Simulation summary

According to DFT-PBEsol, Mg4ZnCd3Te8 in No. 160 has an elastic stiffness constant C33 of 63.81 GPa, an elastic stiffness constant C44 of 11.57 GPa, a highest Γ-point phonon frequency of the simulation cell of 271.0 cm^-1 and a formation energy referenced to the R3m phases of MgCdTe2 and MgZnTe2 of 1.146 meV per atom.
At the DFT-PBEsol level, Ta2C in No. 162 shows an elastic stiffness constant C33 of 505.5 GPa, an elastic stiffness constant C44 of 160.4 GPa, a ν_VRH of 0.274, a polycrystalline longitudinal elastic wave velocity vl of 5.661 km s⁻¹, a transverse elastic wave velocity in the polycrystal of 3.161 km s⁻¹ and a Debye temperature derived from elastic moduli of 439.0 K.
According to PBE+D3(BJ), CeZrO2S2 in No. 160 has an elastic stiffness constant C33 of 52.58 GPa, an elastic stiffness constant C44 of 7.55 GPa and a ν_VRH of 0.316.
According to DFT-PBEsol, AgHf2N3 in No. 166 has an elastic stiffness constant C33 of 385.2 GPa, an elastic stiffness constant C44 of 17.74 GPa and a ν_VRH of 0.375.
According to DFT-PBE, HfWVC3 in No. 156 has an elastic stiffness constant C33 of 471.6 GPa and an elastic stiffness constant C44 of 215.1 GPa.
At the DFT-PBEsol level, Si3GeSn2 in I-4m2 shows an elastic stiffness constant C33 of 109.0 GPa and an elastic stiffness constant C44 of 52.13 GPa.
According to r2SCAN+D3(BJ), MgGeN2 in No. 156 has an elastic stiffness constant C33 of 298.5 GPa, an elastic stiffness constant C44 of 60.22 GPa, a ν_VRH of 0.273, a polycrystalline longitudinal elastic wave velocity vl of 7.605 km s⁻¹, a transverse elastic wave velocity in the polycrystal of 4.252 km s⁻¹ and a Debye temperature derived from elastic moduli of 619.2 K.
According to DFT-PBEsol, Ge5Si7 in No. 156 has an elastic stiffness constant C33 of 193.9 GPa, an elastic stiffness constant C44 of 44.53 GPa, a ν_VRH of 0.224 and an empirical Vickers hardness estimate of 8.559 GPa.
According to AM05, HgTiN2 in P3m1 has an elastic stiffness constant C33 of 253.9 GPa, an elastic stiffness constant C44 of 17.52 GPa, a ν_VRH of 0.395, a polycrystalline longitudinal elastic wave velocity vl of 4.665 km s⁻¹, a transverse elastic wave velocity in the polycrystal of 1.941 km s⁻¹ and a Debye temperature derived from elastic moduli of 270.3 K.
According to PBE+D3(BJ), ordered HfTe0.5Se1.5 in No. 164 has an elastic stiffness constant C33 of 43.42 GPa, an elastic stiffness constant C44 of 14.57 GPa and a ν_VRH of 0.198.